Computed values

cubic Si4C3Ge (space group P-43m, #215) / LDA / DOS near EF (about ±0.2 eV) 0.146 states/eV per atom
tetragonal magnesium cadmium zinc oxide Mg2CdZnO4 (space group I-42m, #121) / MACE-MPA-0+D3(BJ) (machine-learned potential) (remark: without LO-TO splitting) / maximum zone-center phonon frequency (no LO-TO splitting) 503 1/cm
triclinic Au2HPS4 (space group P1, #1) / r²SCAN / lowest optical-branch frequency at the BZ center (negative for an imaginary mode) 45.22 1/cm / orientationally averaged electronic relative permittivity εr,∞ 4.831 / isotropically averaged refractive index n(λ → ∞) 2.198
hexagonal nickel germanide Ni2Ge (space group P63/mmc, #194), +1% biaxial strain parallel to (0001) / PET-OMat-S (machine-learned potential) (remark: without LO-TO splitting) / maximum zone-center phonon frequency (no LO-TO splitting) 276 1/cm